Within r²SCAN, a cadmium substitutional on silver (11-fold site) in Ag₆Al₄Y (space group P6̄m2) (1 of 18 replaced) is found to have a lattice parameter along the a axis of 7.385 angstrom, a cell parameter along the c axis of 4.244 angstrom, an average bond length at the dopant site (11 nearest neighbors) of 2.918 angstrom and a volumetric strain based on volume per atom of 0.735 %.
CrMoSc₂ (space group P4mm) was studied in BEEF-vdW, where its electronic DOS in a window of about ±0.4 eV centered on the Fermi energy equals 1.044 states/eV per atom.
A molybdenum substitutional on vanadium in SbSiV (space group P4/nmm) (1 of 8 replaced) was studied in PET-MAD-S 1.6 (machine-learned potential), where its substitution energy E_sub equals 0.28 eV.
Within HSE06, the (001) surface of Sc3GeS2 (space group Immm) (16.7 Å film) is found to have a vacuum work function of 2.48 eV.
Within PBEsol, Mo₆Ta₂Ti (space group P3̄1m) is found to have a formation energy from the elements of -0.12 eV per atom.
Within TM, HfP₆Y₅ (010) (space group C2/m) (17.6 Å slab) is found to have a vacuum work function of 3.25 eV.
Within HSE06+D3(BJ), SbTe (space group P3̄m1) is found to have a theoretical energy of the lowest unoccupied state relative to the highest occupied state of 0.096 eV.
Co₂Ni₂Ru (space group C2/m) was studied in PBEsol, where its magnetic moment equals 0.80 Bohr magnetons per atom.
A neutral cadmium vacancy (site 1 of 2) in CdMgS₂ (space group R3m) (relative to the pure elements, supercell of 32 atoms) was studied in MS-PBEl (remark: doubtful: it includes the strain energy of another functional's geometry), where its defect formation energy equals 3.98 eV.
Within r²SCAN, a vanadium substitutional on tin in L12 Ni₃Sn (space group Pm3̄m) (1 of 8 replaced) is found to have a lattice parameter along the a axis of 3.667 angstrom, an average bond length at the dopant site (12 nearest neighbors) of 2.512 angstrom and a volumetric strain based on volume per atom of -1.707 %.
Within HSE06, Ta substituting for V in MgV2O4 (space group I41/amd) (1 in 8) (remark: doubtful: it includes the strain energy of another functional's geometry) is found to have a substitution energy E_sub of 0.77 eV.
CoFe₄ (101̄0) (space group P3̄m1) (4.2 Å slab) was studied in r²SCAN, where its magnetic moment equals 2.74 Bohr magnetons per atom.